Computed values

Crystal  Symmetry  System  Method  Remark  Result
HfSiO₄  No. 141  Ti incorporated on the Hf sublattice neighboring an O vacancy, charge +2, atom: O with 2 Si at 1.65 to 1.76 Å and 1 Hf at 2.29 Å, 4.2 Å from the defect  r2SCAN ΔSCF  such values missed their lab check  O 1s BE shift vs. pristine crystal 1.74 eV; initial-state O 1s binding-energy shift with respect to the pristine crystal 1.55 eV; final-state contribution to the O 1s core-level shift relative to the perfect crystal 0.19 eV
the aqueous cleavage of the In-As bond of In(OH)2(H2O)-AsH2 (a cluster model of InAs) by H2SO4  -  3 further explicit waters, etchant at 1 mol/L, its parts already together, a path on which the metal first binds the new group  PBE0-D3(BJ)/SMD//B3LYP-D4  this method missed its lab check; includes the metal's uptake of water; the metal may hold too few waters  free energy at 25 °C of the third activated complex (cleavage of the In-As bond) with the separated reactants taken as zero -6.8 kJ mol⁻¹; Gibbs energy ΔG of the post-reactive complex relative to the reactants at infinite separation (25 °C) -40.2 kJ mol⁻¹
bixbyite In2O3  Ia-3  Mo on In's site next to a vacancy of In, on the In site with 6 O neighbours at a mean 2.19 Å and the In site with 6 O neighbours at a mean 2.19 Å, net spin 0 μB at charge +2 and 1 μB at charge +1, in a metastable form at charge +1  DD-r2SCAN  one charge is never the lowest (negative U); the host also self-traps holes; such values missed their lab check  luminescence band width at 0 K for capture of a hole by the defect with charge +1 0.45 eV
monoclinic HfO₂  -  Al incorporated on the Hf sublattice neighboring Y incorporated on the Hf sublattice, charge -1, spin 1/2, about C1 symmetry, nucleus: Hf with 7 O at 2.07 to 2.21 Å, 3.17 Å from the atom with the most spin  DFT-HSE06  this charge is never the stable one; the isotropic part lacks core polarization  ¹⁷⁷Hf isotropic hyperfine parameter a_iso -8.55 MHz; ¹⁷⁷Hf dipolar HFC A_dip (A∥ = A_iso + 2A_dip) -0.38 MHz
MoSi₂  No. 139  suspended (101)-oriented film, 1.19 nm in thickness,, 12 atomic layers, both faces Si-terminated and cut 0.99 Å above the next Mo layer, with 7.4 H atoms/nm² adsorbed in an ordered layer on the top face  DFT-r2SCAN  -  adsorption height of H relative to the highest film atom 0.84 Å; minimum distance between adsorbed H and its nearest Si neighbor 1.61 Å
the reaction SiH2I2* → SiH2I* + I* on Si-terminated PtSi(011) (axes b < a < c) precovered with 17.7 Pt per nm²  -  1.58 nm² cell  optB88-vdW//rev-vdW-DF2  the same calculation in rev-vdW-DF2 missed its lab check on clean surfaces' barriers; the surface itself rearranges; an adsorbed state may be short-lived; the saddle is mainly another motion than the bond's breaking; further bonds break past the saddle  reverse Ea relative to isolated adsorbed products 1.54 eV
a (001) superlattice of rock-salt MgO and ZnO  -  2 and 2 cation planes in turn, stress-free, space group P4/nmm, pseudocubic axes a ≤ b  PBEsol on r2SCAN+rVV10 geometries  this method missed its lab check  electronic dielectric constant along a 4.21; b-axis optical permittivity 4.21; ε^∞_cc 4.01
MoOF4 adsorbed on Mo(110) precovered with 10.7 F per nm²  -  1.12 nm² cell  rev-vdW-DF2  the layer rearranges into a higher form than its reference, and a lower one may exist; an adsorbed state may be short-lived; the layer has a lower arrangement that the search missed  d_min(Mo_ads-Mo_surf) 2.65 Å; d(F_ads–Mo_surf), shortest 2.11 Å; d(O_ads–Mo_surf), shortest 2.06 Å; longest Mo-F bond length in the adsorbate 2.04 Å; adsorbate Mo–O bond length 2.07 Å
a-In-Zn-O (cation ratio In:Zn = 1:1)  -  Zn atom (bonded to 4 O; 3.90 Å from the defect) at interstitial H (charge -1; as H on metal; nearest metals Zn at 1.6 Å, Zn at 1.7 Å, In at 3.3 Å, Zn at 3.5 Å and In at 3.6 Å)  DFT-r2SCAN  such values missed their lab check; a learned potential made the glass; usually not the lowest form at this charge  nuclear quadrupole coupling constant C_Q of ⁶⁷Zn 32.5 MHz; quadrupolar asymmetry parameter ηQ 0.39
Si(001)-(2×1):H surface, apart from the reacting sites  -  reaction Si(SiH3)4(g) → Si(SiH3)3* + SiH3* (dissociative adsorption) at neighbouring atoms of two dimers in one row (bare Si and bare Si), 2.36 nm² cell  HSE06-D3(BJ)//r2SCAN+rVV10  not checked against measurements  ΔE_ads before reaction (negative if bound) -0.94 eV; reaction energy ΔE, separated reactants → product -3.25 eV
(101̄0) surface of AlN with one NH₂ group bonded to each outermost aluminum and one hydrogen atom to each outermost nitrogen  -  band of the bend of NH bonded to Al and Hf (mixed with the antisymmetric Al-N stretch of NH bonded to three Al; the lower in wavenumber of 2 such; one mode per cell) at the reacting site after the step N-H* + Hf(NEtMe)4 → N-Hf(NEtMe)3* + HNEtMe, 0.9 nm² cell  rev-vdW-DF2  the product may have lower forms  wave number (harmonic) 676 cm⁻¹
(2×1)-reconstructed Ge(100) surface with one Ge–OH and one Ge–H per dimer, all Ge–OH on the same side of the row  -  intact adsorbed MoO2Cl2, coverage 0.78 per nm²  r2SCAN on r2SCAN+rVV10 geometries  -  adsorbate-induced VL shift vs. the surface before adsorption 0.47 eV
a-In-Zn-O (cation ratio In:Zn = 1:5)  -  Zn atom (with a share of the trapped electrons; neighbours O at 1.98, 2.05 and 2.12 Å; nearest metal Zn at 2.37 Å; 2.39 Å from the defect) at interstitial H (charge -1; as a hydroxyl; nearest metals Zn at 2.4 Å, Zn at 2.5 Å, Zn at 2.7 Å, Zn at 2.8 Å and Zn at 2.8 Å)  LAK ΔSCF on r2SCAN geometries  not checked against measurements; a learned potential made the glass; it may ionize in a larger cell; metals trap two of the electrons, and in HSE06 such forms are almost never as stable as charge +1; without the cell's charged background, about 0.2 eV higher per unit of positive charge  Zn 2p binding energy relative to the average for zinc in the defect-free film -0.05 eV
Al₃Ti  No. 139  Re incorporated on the Al sublattice, the lowest of the inequivalent sites  RPBE on r2SCAN geometries  not checked against measurements  solution energy of Re relative to bulk Re and bulk Al 0.90 eV
FeF₃(011̄2), fivefold site  -  reaction Fe* + F* + HCl(g) → FeCl* + HF(g) at a top Fe atom (originally bonded to 5 F), 1.33 nm² cell  rev-vdW-DF2//r2SCAN+rVV10  not checked against measurements; a state may be metastable  energy of reaction for ligand uptake -0.04 eV
aqueous conversion of [Zr(OH)₄(H₂O)₂] and C₅H₉NO₂ into [Zr(C₅H₈NO₂)(OH)₃(H₂O)] with elimination of 2 H₂O  -  ligand, in any protonation state: L-prolinate  ωB97M-V/SMD//B3LYP-D4 with 12 explicit outer waters  not checked against measurements, and ωB97M-V/SMD's mean absolute error on binding constants is 2.5 log units  log K at 25 °C 1.0; standard reaction free energy ΔG° at 25 °C -5.7 kJ mol⁻¹